## Ag2AsCs4P [Amm2]
HSE06 results
cell length a: 6.502 Å
lattice parameter b: 11.11 Å
c: 8.138 Å
ρ: 4.821 g/cm^3
nearest-neighbor distance averaged over all atoms: 3.107 Å
shortest Cs–X distance (X in the first shell): 3.733 Å

## Au2BaPb2 [P2_1/m]
r2SCAN results
cell length a: 5.036 Å
lattice parameter b: 4.887 Å
c: 11.60 Å
ρ: 11.01 g/cm^3
nearest-neighbor distance averaged over all atoms: 2.982 Å
conventional-cell β: 91.80 °

## CrRuSb2 [Pmc2_1], spin-parallel state
PBEsol results
cell length a: 3.873 Å
lattice parameter b: 6.441 Å
c: 5.897 Å
ρ: 8.952 g/cm^3
nearest-neighbor distance averaged over all atoms: 2.603 Å

## AgMnNaTe2 [Cm], under an applied pressure of 1 GPa
r2SCAN results
cell length a: 7.802 Å
lattice parameter b: 4.518 Å
c: 7.574 Å
ρ: 5.486 g/cm^3
nearest-neighbor distance averaged over all atoms: 2.836 Å
shortest Mn–X distance (X in the first shell): 2.728 Å

## CuHf4Rh [Cmmm]
r2SCAN results
cell length a: 4.549 Å
lattice parameter b: 10.70 Å
c: 4.552 Å
ρ: 13.20 g/cm^3
nearest-neighbor distance averaged over all atoms: 2.815 Å

## HfTi3Se8 [C2/m], at 2 GPa
r2SCAN results
cell length a: 11.41 Å
lattice parameter b: 7.198 Å
c: 6.436 Å
ρ: 5.994 g/cm^3
nearest-neighbor distance averaged over all atoms: 2.513 Å
shortest Se–X distance (X in the first shell): 2.502 Å

## CrPt5 [P4/mmm]
PBEsol results
cell length a: 2.709 Å
c: 11.78 Å
ρ: 19.73 g/cm^3
nearest-neighbor distance averaged over all atoms: 2.657 Å

## CuPd2Sn [P4/mmm], under an applied pressure of 4 GPa
r2SCAN results
cell length a: 3.977 Å
c: 3.789 Å
ρ: 10.95 g/cm^3
nearest-neighbor distance averaged over all atoms: 2.747 Å
shortest Pd–X distance (X in the first shell): 2.747 Å
maximum first-shell bond length around palladium: 2.812 Å
measured: CuPd2Sn (cabriite, Pmmm) at ambient pressure: density 10.73 g/cm³ (X-ray density)